DFT results

With DFT-r2SCAN, we obtain for Li₅MnN₄ (No. 111) a density of 2.30 g/cm³ and a cohesive energy of 3.52 eV/atom.
With DFT-PBE, we obtain for NaMgSb (No. 129) a density of 3.36 g/cm³, an energy above the convex hull of competing phases of -112 meV atom⁻¹ and a cohesive energy of 2.28 eV/atom.
With DFT-r2SCAN, we obtain for ZrGeSb (No. 129) a density of 7.46 g/cm³, a cohesive energy of 4.69 eV/atom and a density of states at the Fermi energy of 0.32 per eV per atom.
Calculations on MnV₄N₅ (No. 5) with DFT-r2SCAN yield a density of 6.42 g/cm³, a cohesive energy of 5.71 eV/atom and a density of states at the Fermi energy of 0.178 per eV per atom.
Calculations on CaNp₂B₆ (No. 65) with DFT-r2SCAN yield a density of 8.99 g/cm³, a cohesive energy of 5.69 eV/atom and a density of states at the Fermi energy of 0.547 per eV per atom.
With DFT-r2SCAN, we obtain for LaOsSbO (No. 129) a density of 9.62 g/cm³, an energy above the convex hull of competing phases of 193 meV atom⁻¹, a cohesive energy of 6.03 eV/atom and a density of states at the Fermi energy of 0.31 per eV per atom.
Calculations on PrMg3Bi4 (P-3m1) with DFT-r2SCAN yield a density of 7.11 g/cm³, an energy above the convex hull of competing phases of 57 meV atom⁻¹ and a density of states at the Fermi energy of 0.23 per eV per atom.
Calculations on LiCaSb (No. 62) with DFT-r2SCAN yield a density of 3.80 g/cm³, an energy above the convex hull of competing phases of -94 meV atom⁻¹ and a cohesive energy of 3.18 eV/atom.
Calculations on ErOF (No. 166) with DFT-r2SCAN yield a density of 8.88 g/cm³ and an energy above the convex hull of competing phases of -22 meV atom⁻¹. When ErOF (phase not stated) is measured, the density is 8.65 g/cm³.
Calculations on Ca₂Pt₂Cd (No. 71) with DFT-r2SCAN yield a density of 8.69 g/cm³, an energy above the convex hull of competing phases of -25 meV atom⁻¹, a cohesive energy of 4.21 eV/atom and a density of states at the Fermi energy of 0.41 per eV per atom.
With DFT-r2SCAN, we obtain for Cu2MgSiS4 (Cmcm) a density of 3.28 g/cm³ and a cohesive energy of 4.04 eV/atom. Experiment gives Cu2MgSiS4 (phase not stated) a density of 3.392 g/cm³ (X-ray density, orthorhombic).
Calculations on MnCrO3 (Ibca) with DFT-r2SCAN yield a density of 5.08 g/cm³ and a cohesive energy of 5.25 eV/atom.
Calculations on Cr2N (Pnnm) with DFT-PBE yield a density of 6.72 g/cm³, an energy above the convex hull of competing phases of 7 meV atom⁻¹, a cohesive energy of 4.89 eV/atom and a density of states at the Fermi energy of 0.86 per eV per atom. Experimentally, Cr2N (P-31m) has a density of 6.51 g/cm³ (X-ray density). Experimentally, Cr2N (hexagonal, P-31m) has a cohesive energy of 4.78 eV per atom (atomization enthalpy at 298 K, thermochemical cycle).
Calculations on Co₂WCl₇ (No. 6) with r²SCAN+U yield a density of 3.25 g/cm³ and an energy above the convex hull of competing phases of 20 meV atom⁻¹.
Calculations on CsVCl₃ (No. 194) with r²SCAN+U yield a density of 3.44 g/cm³.
With DFT-PBEsol, we obtain for Ti₂AuN MAX phase a density of 9.77 g/cm³ and a density of states at the Fermi energy of 0.35 per eV per atom.